{"compound": "In3Ga2N5", "space_group": "I-4m2", "method": "GFN1-xTB (tight binding)", "remark": "without LO-TO splitting", "highest Γ-point phonon frequency [cm⁻¹]": 476}
{"compound": "Lu2SSe2", "space_group": "Immm", "method": "DFT (PBEsol)", "remark": "without LO-TO splitting", "highest Γ-point phonon frequency [cm⁻¹]": 275}
{"compound": "rhombohedral InGa3PAs3", "space_group": "R3m, #160", "system": "+1% [1-100] uniaxial strain", "method": "DFT (r2SCAN)", "remark": "without LO-TO splitting", "highest Γ-point phonon frequency [cm⁻¹]": 334}
{"compound": "Ge3C", "space_group": "Imm2", "method": "PET-OMat-S (machine-learned potential)", "remark": "without LO-TO splitting", "highest Γ-point phonon frequency [cm⁻¹]": 715}
{"compound": "tetragonal BeAl2SiN4", "space_group": "I-42m, #121", "method": "PET-OMat-S (machine-learned potential)", "remark": "without LO-TO splitting", "highest Γ-point phonon frequency [cm⁻¹]": 790}
{"compound": "rhombohedral Sr2CuZn", "space_group": "R3m, #160", "method": "rVV10", "remark": "without LO-TO splitting", "highest Γ-point phonon frequency [cm⁻¹]": 164}
{"compound": "triclinic BaB2SiS6", "space_group": "P1, #1", "method": "hybrid DFT (HSE06)", "remark": "without LO-TO splitting", "highest Γ-point phonon frequency [cm⁻¹]": 728}
{"compound": "tetragonal Ag3PS4", "space_group": "I-42m, #121", "method": "SevenNet-0 (machine-learned potential)", "remark": "without LO-TO splitting", "highest Γ-point phonon frequency [cm⁻¹]": 400}
{"compound": "orthorhombic Ga3Al2P3Sb2", "space_group": "Imm2, #44", "system": "-2% isotropic strain within the (001) plane", "method": "PET-OMat-S (machine-learned potential)", "remark": "without LO-TO splitting", "highest Γ-point phonon frequency [cm⁻¹]": 412}
{"compound": "monoclinic Sc6P3TeSe2", "space_group": "C2/m, #12", "system": "at the lattice parameters of Sc6As3TeSe2", "method": "SevenNet-0 (machine-learned potential)", "remark": "without LO-TO splitting", "highest Γ-point phonon frequency [cm⁻¹]": 279}
{"compound": "cubic Na3TeF", "space_group": "Pm-3m, #221", "system": "-0.8% isotropic strain within the (001) plane", "method": "HSE12+SOC", "remark": "without LO-TO splitting", "highest Γ-point phonon frequency [cm⁻¹]": 246}
{"compound": "trigonal GeS2", "space_group": "P3121, #152", "system": "-0.75% isotropic strain within the (0001) plane", "method": "DFT (r2SCAN)", "remark": "without LO-TO splitting", "highest Γ-point phonon frequency [cm⁻¹]": 410}
{"compound": "rhombohedral GeAs2Te4", "space_group": "R-3m, #166", "system": "-1.2% isotropic strain within the (0001) plane", "method": "DFT (LDA)", "remark": "without LO-TO splitting", "highest Γ-point phonon frequency [cm⁻¹]": 204}
{"compound": "tetragonal MgSeO4", "space_group": "I-4, #82", "system": "-1.5% isotropic strain within the (001) plane", "method": "DFT (PBEsol)", "remark": "without LO-TO splitting", "highest Γ-point phonon frequency [cm⁻¹]": 884}
{"compound": "SrLa2Cu", "space_group": "P4mm", "method": "PET-OMat-S (machine-learned potential)", "remark": "without LO-TO splitting", "highest Γ-point phonon frequency [cm⁻¹]": 108}
{"compound": "In4GaAs2Sb3", "space_group": "R3m", "method": "DFT (PBEsol)", "remark": "without LO-TO splitting", "highest Γ-point phonon frequency [cm⁻¹]": 208}